{"formula": "Fe₂VAl", "sg": "Fm3̄m", "case": "conduction electrons", "xc": "r2SCAN+SOC", "remark": "The undoped crystal's own electrons and holes change the coefficient by 10 μV/K or more up to 10¹⁹ per cm³ at 300 K, up to 10²⁰ at 600 K and up to 10²⁰ at 900 K, and the second set's often at heavier doping and lower temperature too. Those values hang on the gap, and on giving electrons and holes the same relaxation time", "Seebeck coefficient at 900 K and a carrier concentration of 1e+18 cm⁻³ [μV K⁻¹]": -65, "Seebeck coefficient at 900 K and a carrier concentration of 1e+19 cm⁻³ [μV K⁻¹]": -76, "Seebeck coefficient at 900 K and a carrier concentration of 1e+20 cm⁻³ [μV K⁻¹]": -141, "Seebeck coefficient at 900 K and a carrier concentration of 1e+21 cm⁻³ [μV K⁻¹]": -103}
{"formula": "cubic lutetium oxide", "case": "conduction electrons", "xc": "r2SCAN+SOC", "peak relaxation-time-normalized power factor at room temperature [×10¹⁰ W/(m K² s)]": 2.7, "peak relaxation-time-normalized power factor at 600 K [×10¹⁰ W/(m K² s)]": 7.4, "peak relaxation-time-normalized power factor at 900 K [×10¹⁰ W/(m K² s)]": 13}
{"formula": "AuAsO₄", "sg": "I4̄", "xc": "DFT (r2SCAN)", "optical permittivity ε_opt": 4.63, "lattice contribution to the static dielectric constant": 2.17, "refractive index": 2.15, "optical anisotropy Δn": 0.508, "optical reflectivity at photon energies below E_g": 0.133, "electronic polarizability [Å³ per formula unit]": 10.6}
{"formula": "CdCN₂ (cadmium cyanamide)", "sg": "R3̄m", "case": "conduction electrons", "xc": "HSE06+SOC", "Seebeck coefficient at 600 K and a carrier concentration of 1e+18 cm⁻³ [μV K⁻¹]": -649, "Seebeck coefficient at 600 K and a carrier concentration of 1e+19 cm⁻³ [μV K⁻¹]": -451, "Seebeck coefficient at 600 K and a carrier concentration of 1e+20 cm⁻³ [μV K⁻¹]": -259, "Seebeck coefficient at 600 K and a carrier concentration of 1e+21 cm⁻³ [μV K⁻¹]": -99}
{"formula": "Ag₂Si₂O₅", "sg": "Pbcn", "xc": "DFT (r2SCAN)", "mean atomic volume [A^3/atom]": 14}
{"formula": "AgCr₂S₄", "sg": "Fd3̄m", "case": "calculated at 600 K", "xc": "DFT (r2SCAN)", "phonon frequency below which 50% of the heat is carried [1/cm]": 40, "phonon frequency below which 90% of the heat is carried [1/cm]": 145}
{"formula": "Na₂NbF₆", "sg": "P4₂/mnm", "xc": "DFT (r2SCAN)", "hull distance [meV atom⁻¹]": 8, "cohesion energy [eV per atom]": 4.75, "density [g/cm³]": 3.27}
{"formula": "Ba₂PdPtIn₄", "sg": "Amm2", "xc": "DFT (r2SCAN)", "energy below which phonons contribute half of the electrical resistivity at 77 K [meV]": 8.4}
{"formula": "Bi₂AlCrO₆", "sg": "R3", "xc": "r2SCAN+U", "remark": "without LO-TO splitting", "highest optical phonon frequency at Γ [1/cm]": 721}
{"formula": "AgMnO₂", "sg": "Cmcm", "xc": "hybrid DFT (HSE06)", "optical permittivity ε_opt": 5.80, "refractive index": 2.41, "optical anisotropy Δn": 0.315, "optical reflectivity at photon energies below E_g": 0.171, "electronic polarizability [Å³ per formula unit]": 7.42}
{"formula": "Ag₂CuFeO₄", "sg": "P2/m", "case": "calculated at 600 K", "xc": "r2SCAN+U", "wavenumber below which modes carry 50% of the heat in a polycrystal with 100 nm grains [1/cm]": 115, "wavenumber below which modes carry 90% of the heat in a polycrystal with 100 nm grains [1/cm]": 249}
{"formula": "Ag₂SnTe₂Se", "sg": "Cmc2₁", "case": "hole transport", "xc": "HSE06+SOC", "maximum PF/τ at room temperature with a Seebeck coefficient of at least 100 μV/K in magnitude [×10¹⁰ W/(m K² s)]": 6.7}
{"formula": "BaAg₂GeS₄", "sg": "I4̄2m", "case": "hole transport", "xc": "r2SCAN+SOC", "Seebeck coefficient at 900 K and a carrier concentration of 1e+18 cm⁻³ [μV K⁻¹]": 577, "Seebeck coefficient at 900 K and a carrier concentration of 1e+19 cm⁻³ [μV K⁻¹]": 388, "Seebeck coefficient at 900 K and a carrier concentration of 1e+20 cm⁻³ [μV K⁻¹]": 205, "Seebeck coefficient at 900 K and a carrier concentration of 1e+21 cm⁻³ [μV K⁻¹]": 99}
{"formula": "Bi₂Mg₄O₉", "sg": "P3̄c1", "case": "calculated at 600 K", "xc": "DFT (r2SCAN)", "phonon frequency below which 50% of the heat is carried [1/cm]": 62, "phonon frequency below which 90% of the heat is carried [1/cm]": 108}
{"formula": "BiMg₂MnO₆", "sg": "Cmcm", "xc": "r2SCAN+U", "remark": "has imaginary modes", "largest imaginary phonon frequency [1/cm]": -59, "highest phonon frequency ω_max [1/cm]": 946, "highest zone-center longitudinal optical phonon frequency [1/cm]": 936}
{"formula": "LaCuSnS₃", "sg": "P2₁/m", "xc": "DFT (r2SCAN)", "remark": "has imaginary modes", "largest imaginary phonon frequency [1/cm]": -16, "highest phonon frequency ω_max [1/cm]": 305, "highest zone-center longitudinal optical phonon frequency [1/cm]": 305}
{"formula": "Sr₂ScNbO₆", "sg": "C2/m", "xc": "DFT (r2SCAN)", "optical permittivity ε_opt": 4.51, "lattice contribution to the static dielectric constant": 36.8, "refractive index": 2.12, "optical anisotropy Δn": 0.014, "optical reflectivity at photon energies below E_g": 0.129, "electronic polarizability [Å³ per formula unit]": 16.9}
{"formula": "Ba₃Sn₂O₇", "sg": "I4/mmm", "case": "conduction electrons", "xc": "HSE06+SOC", "Seebeck coefficient at 600 K and a carrier concentration of 1e+18 cm⁻³ [μV K⁻¹]": -462, "Seebeck coefficient at 600 K and a carrier concentration of 1e+19 cm⁻³ [μV K⁻¹]": -268, "Seebeck coefficient at 600 K and a carrier concentration of 1e+20 cm⁻³ [μV K⁻¹]": -106}
{"formula": "Sr2MgZrS5", "sg": "Cmc21", "xc": "DFT (r2SCAN)", "maximum e_33 over all directions [C m⁻²]": 0.89, "longitudinal d_max [pC/N]": 20.2, "largest shear component of the piezoelectric strain tensor [pC/N]": 17.8, "absolute value of the hydrostatic piezoelectric charge coefficient [pC/N]": 17.8, "largest longitudinal open-circuit electric field per unit uniaxial stress [mV m/N]": 133, "largest electromechanical coupling k_t² [%]": 11.1}
{"formula": "Au₂O(SeO₃)₂", "sg": "Pba2", "xc": "r2SCAN and r2SCAN+rVV10", "static relative permittivity": 7}
{"formula": "Cu₂ZnSnSe₃S", "sg": "P1", "case": "calculated at 300 K", "xc": "DFT (r2SCAN)", "third-order force as a percentage of the second-order force for classical thermal displacements": 22, "four-phonon share of heat-carrying phonon scattering in per cent": 15, "percent of lattice heat conduction due to interband phonon tunneling": 2}
{"formula": "Mg(OH)F (magnesium hydroxyfluoride)", "sg": "Pnma", "xc": "DFT (r2SCAN)", "maximum polar LO phonon wavenumber [1/cm]": 3830}
{"formula": "La2O2(SeO4)", "sg": "C2/c", "case": "at 300 K", "xc": "DFT (r2SCAN)", "phonon frequency below which 50% of the heat is carried [1/cm]": 61, "phonon frequency below which 90% of the heat is carried [1/cm]": 197}
{"formula": "YAsTe", "sg": "Pnma", "xc": "r2SCAN and r2SCAN+rVV10", "maximum polar LO phonon wavenumber [1/cm]": 204}